- NbRu3Ni2Al4 (space group Amm2), (010) surface, 6.3 Å film: r2SCAN-L work function 4.74 eV
- LaNiCuSi₂(100) surface (space group P4/nmm), t_film = 4.1 Å: PBEsol work function 2.96 eV